CrCTe (Pmn2_1), (010) biaxial strain, ε = -1% by DFT-PBE -> near-Fermi-level density of states (DOS, window half-width ≈ 0.2 eV) 0.374 states/eV per atom, spin polarization near the Fermi level 60.31 %, largest atomic spin magnetic moment 2.339 Bohr magnetons, strain energy 2.516 meV per atom, mean in-plane stress σ∥ (positive = tensile) -2.466 GPa
HfPtSe4 (C2/m), (100) biaxial strain, ε = -1% by rev-vdW-DF2 -> near-Fermi-level density of states (DOS, window half-width ≈ 0.2 eV) 0.146 states/eV per atom, strain energy 1.716 meV per atom, mean in-plane stress σ∥ (positive = tensile) -1.105 GPa
LaVN2 (P4/mmm) by DFT-PBEsol (remark: not the ground state) -> near-Fermi-level density of states (DOS, window half-width ≈ 0.2 eV) 1.013 states/eV per atom, mean Fermi speed 2.124 10⁵ m/s, spin polarization near the Fermi level 77.76 %, largest atomic spin magnetic moment 1.780 Bohr magnetons
ε-TaN (P-62m), uniaxial strain ε = +0.8% along [0001] by DFT-PBEsol -> near-Fermi-level density of states (DOS, window half-width ≈ 0.2 eV) 0.098 states/eV per atom, strain energy 1.309 meV per atom, tension-positive uniaxial stress 4.907 GPa
AgCuSn2 (Pnnm) by SCAN -> near-Fermi-level density of states (DOS, window half-width ≈ 0.2 eV) 0.333 states/eV per atom
AlSb (I-4m2) by WC -> near-Fermi-level density of states (DOS, window half-width ≈ 0.2 eV) 0.388 states/eV per atom, mean Fermi speed 11.59 10⁵ m/s
Pb3C2Ge (P3m1) by DFT (LDA) (remark: doubtful: the k-mesh, or the interpolation on it, may be too coarse) -> near-Fermi-level density of states (DOS, window half-width ≈ 0.2 eV) 0.244 states/eV per atom
La8Te (P-62m), (11-20) biaxial strain, ε = +4.5% by rev-vdW-DF2 -> near-Fermi-level density of states (DOS, window half-width ≈ 0.2 eV) 1.385 states/eV per atom